formula & space group & method & formation energy from the elements [eV per atom] \\
\hline
NaLi4NBr2 & R-3m & PBEsol+D3(BJ) & -1.23 \\